| formula | space group | method | result |
|---|---|---|---|
| Rb4SrU3O12 | Im-3m, #229 | r2SCAN | nearest-neighbour U–O distance 1.93 angstrom; nearest-neighbour Sr–O distance 2.46 angstrom; nearest-neighbour Rb–O distance 3.10 angstrom |
| Cs3Ag2O4 | Cmcm, #63 | r2SCAN | nearest-neighbour Ag–O distance 2.01 angstrom; nearest-neighbour Cs–O distance 2.90 angstrom |
| LiPd7 | Fm-3m, #225 | r2SCAN | nearest-neighbour Li–Pd distance 2.74 angstrom; minimum Pd–Pd interatomic distance 2.74 angstrom |
| NH4NaSO4·2H2O | P212121 | r2SCAN+rVV10 | nearest-neighbour H–O distance 0.97 angstrom; nearest-neighbour N–H distance 1.03 angstrom; nearest-neighbour S–O distance 1.47 angstrom; nearest-neighbour Na–O distance 2.32 angstrom |
| ordered Rb2K0.5Na0.5Bi | P-6m2, #187 | r2SCAN+rVV10 | nearest-neighbour K–Bi distance 3.48 angstrom; nearest-neighbour Na–Bi distance 3.48 angstrom; minimum Rb–Rb interatomic distance 3.79 angstrom |
| Y3Pd2AuIn3 | P-62m, #189 | r2SCAN | nearest-neighbour Au–In distance 2.83 angstrom; nearest-neighbour Pd–In distance 2.87 angstrom; nearest-neighbour Y–Pd distance 3.03 angstrom |
| CeYb3S6 | P21/m, #11 | r2SCAN+rVV10 | nearest-neighbour Yb–S distance 2.64 angstrom; nearest-neighbour Ce–S distance 2.84 angstrom |
| CsTlSnS3 | P-1, #2 | r2SCAN+rVV10 | nearest-neighbour Sn–S distance 2.34 angstrom; nearest-neighbour Tl–S distance 3.00 angstrom; nearest-neighbour Cs–S distance 3.47 angstrom |
| HfCrGa2 | Pnma, #62 | r2SCAN | nearest-neighbour Cr–Ga distance 2.48 angstrom; nearest-neighbour Hf–Ga distance 2.80 angstrom |
| Zn3FeO4 | Amm2 | r2SCAN+U | nearest-neighbour Zn–O distance 1.96 angstrom; nearest-neighbour Fe–O distance 2.00 angstrom |
| HfZrTiRh | Imm2, #44 | r2SCAN | nearest-neighbour Ti–Rh distance 2.76 angstrom; nearest-neighbour Hf–Rh distance 2.82 angstrom; nearest-neighbour Zr–Ti distance 2.84 angstrom |
| Zr2Ir3Ga9 | Cmcm, #63 | r2SCAN | nearest-neighbour Ir–Ga distance 2.49 angstrom; nearest-neighbour Zr–Ga distance 2.93 angstrom |
| Ba2SrTaO6 | P21/c, #14 | r2SCAN | nearest-neighbour Ta–O distance 1.99 angstrom; nearest-neighbour Sr–O distance 2.44 angstrom; nearest-neighbour Ba–O distance 2.68 angstrom |
| CsKAs2P | Fmmm, #69 | r2SCAN+rVV10 | nearest-neighbour As–P distance 2.27 angstrom; nearest-neighbour K–P distance 3.40 angstrom; nearest-neighbour Cs–P distance 3.70 angstrom |
| Mg4Pd5Sn4 | R3m, #160 | r2SCAN | nearest-neighbour Mg–Pd distance 2.66 angstrom; nearest-neighbour Pd–Sn distance 2.69 angstrom |
| C28H36N12 | P-1 | r2SCAN+rVV10 | nearest-neighbour C–H distance 1.08 angstrom; nearest-neighbour C–N distance 1.33 angstrom; minimum N–N interatomic distance 1.33 angstrom |
| BaNiSn2Ge | I4mm, #107 | r2SCAN | nearest-neighbour Ni–Ge distance 2.38 angstrom; nearest-neighbour Ni–Sn distance 2.61 angstrom; nearest-neighbour Ba–Ge distance 3.42 angstrom |
| DyRhSn | P-62m, #189 | r2SCAN | nearest-neighbour Rh–Sn distance 2.74 angstrom; nearest-neighbour Dy–Rh distance 2.97 angstrom |
| CsHfCl14 | P1, #1 | r2SCAN+rVV10 | minimum Cl–Cl interatomic distance 2.01 angstrom; nearest-neighbour Hf–Cl distance 2.35 angstrom; nearest-neighbour Cs–Cl distance 3.41 angstrom |
| NaCaPuCl6 | P-31c, #163 | r2SCAN+U | nearest-neighbour Ca–Cl distance 2.74 angstrom; nearest-neighbour Pu–Cl distance 2.74 angstrom; nearest-neighbour Na–Cl distance 2.88 angstrom |
| Ba2Pd4Sn3 | Cmce, #64 | r2SCAN | nearest-neighbour Pd–Sn distance 2.75 angstrom; nearest-neighbour Ba–Pd distance 3.03 angstrom |
| WOF3 | P212121, #19 | r2SCAN+U | nearest-neighbour W–O distance 1.81 angstrom; nearest-neighbour W–F distance 1.86 angstrom |
| Ba2Ag3SnBi4 | P-4m2, #115 | r2SCAN+rVV10 | nearest-neighbour Ag–Bi distance 2.82 angstrom; nearest-neighbour Sn–Bi distance 3.00 angstrom; nearest-neighbour Ba–Bi distance 3.79 angstrom |
| Ra3Sc2AmO9 | P-3m1 | r2SCAN | nearest-neighbour Sc–O distance 2.05 angstrom; nearest-neighbour Am–O distance 2.08 angstrom; nearest-neighbour Ra–O distance 2.96 angstrom |